Computed values

r2SCAN+rVV10//rev-vdW-DF2 gives the conversion of adsorbed AlH2 and adsorbed CoCl2 into adsorbed AlH2Cl and adsorbed CoCl on Al/Co-terminated CoAl(110) (remark: the same calculation in rev-vdW-DF2 missed its lab check; the energy of spin polarization is rev-vdW-DF2's; may be too high, as its change with spin is borrowed; the saddle is only one stage's, and another may be higher; DFT didn't follow the whole path; the slab's lower magnetic state isn't used) a barrier height from the separately adsorbed reactants of 0.31 eV.
RPBE//rev-vdW-DF2 gives the surface reaction CH2CCHC(CH2)O* + O* ⟶ CH2C(O)CHCCH* + OH* on the Mo(110) slab (remark: a lower minimum lies just before the saddle) a barrier height from the separately adsorbed reactants of 1.30 eV.
rev-vdW-DF2 gives the Langmuir–Hinshelwood step F* + Si2H6* → SiH3SiH2* + HF* over silicon-terminated C49-TiSi2(021) (a < c < b cell) (remark: this method missed its lab check; a lower path, on which other bonds change too, may exist) a barrier height from the separately adsorbed reactants of 1.38 eV.
optB88-vdW//rev-vdW-DF2 predicts that the reaction Ni(acac)* + H* → Ni* + Hacac* on Si-terminated NiSi2(111) (Hacac: acetylacetone (enol), acac: acetylacetonate) (remark: the same calculation in rev-vdW-DF2 missed its lab check; the barrier may be far too high, as the path may not begin at the reactant's lowest pose; only an estimate, as no saddle converged) has a barrier height from the separately adsorbed reactants of 1.67 eV.
optB88-vdW//rev-vdW-DF2 gives the surface reaction CH2CH* + O* ⟶ CH2C* + OH* on the Cu(111) slab (remark: the same calculation in rev-vdW-DF2 missed its lab check) a barrier height from the separately adsorbed reactants of 0.96 eV.
optB88-vdW//rev-vdW-DF2 predicts that the reaction Al(CH3)2Cl2* + Ti(CH3)Cl2* → Ti(CH3)2Cl2* + Al(CH3)Cl2* on Al-terminated γ-TiAl(110) (remark: the same calculation in rev-vdW-DF2 missed its lab check; only an estimate, as no saddle converged) has a barrier height from the separately adsorbed reactants of 0.79 eV.
r2SCAN+rVV10//rev-vdW-DF2 predicts that the surface reaction CH2* + O* ⟶ CH* + OH* on the Rh(211) slab (remark: the same calculation in rev-vdW-DF2 missed its lab check; the slab's lower magnetic state isn't used) has a barrier height from the separately adsorbed reactants of 0.83 eV.
RPBE//rev-vdW-DF2 gives the reaction of adsorbed Cp with adsorbed atomic O to form adsorbed cyclo[CCHCHCHCH] and adsorbed OH on Ni(111) a barrier height from the separately adsorbed reactants of 1.59 eV.
RPBE//rev-vdW-DF2 gives the reaction Ru(CH3)Cp(CO)2* + O* → Ru(CH2)Cp(CO)2* + OH* on Ru(0001) a barrier height from the separately adsorbed reactants of 1.41 eV.
r2SCAN+rVV10//rev-vdW-DF2 gives the reaction PtCl2(CO)2* + Si* → PtCl(CO)2* + SiCl* on Si-terminated PtSi(011) (axes b < a < c) (remark: the same calculation in rev-vdW-DF2 missed its lab check; a pose with a barely broken bond is lower; the saddle has no imaginary mode on a rigid slab) a barrier height from the separately adsorbed reactants of 0.04 eV.
rev-vdW-DF2 gives hydrogen abstraction from HCOOH* by acac*, yielding HCOO* and Hacac*, on Ir(211) (Hacac: acetylacetone (enol), acac: acetylacetonate) (remark: this method missed its lab check; the saddle is mainly another motion than the bond's breaking) a barrier height from the separately adsorbed reactants of 0.37 eV.
rev-vdW-DF2 gives the reaction NH2* + O* → NH* + OH* on Ni/Si-terminated NiSi(010) (axes b < a < c) (remark: this method missed its lab check) a barrier height from the separately adsorbed reactants of 1.03 eV.